Simulation summary

Compound & Symmetry & Theory & CIELAB lightness & Color coordinate a* & b* (CIELAB color) & CIELAB chroma C* \\
\hline
tetragonal ZrTi$_{2}$Al$_{4}$ & I4/mmm & r2SCAN & 77 & -2 & 7 & 8 \\